Computed values

compound & space group & functional & elastic constant C$_{44}$ [GPa] & VRH Poisson's ratio & longitudinal wave velocity of the polycrystalline aggregate [km s⁻¹] & speed of sound (shear waves, polycrystal) [km s⁻¹] & Debye temperature derived from elastic moduli [K] \\
\hline
KIrSe$_{2}$ & #160 & SevenNet-l3i5 (machine-learned potential) & 19.78 & 0.320 & 3.676 & 1.891 & 218.7 \\